Simulation summary

- methylated amorphous SiO₂ as a model for SiOCH, with 2.8 Si–CH₃ nm⁻² and 1.4 OH nm⁻², reaction O-H* + Hf(MeCp)2Me2 → O-Hf(MeCp)Me2* + MeCpH (Hf(MeCp)2Me2 = dimethylbis(methylcyclopentadienyl)hafnium), 1.45 nm² cell, gas at 10 Pa: transition-state theory on r2SCAN+rVV10 (remark: this method missed its lab check on sticking probabilities; one patch of a glass that a learned potential made; the slab may have a lower form; with estimated vibrations) log10(ν / s⁻¹) of the reaction out of the adsorbed state at 250 °C 11.2, log10 of the forward rate constant from the adsorbed state (s⁻¹) at 250 °C -0.4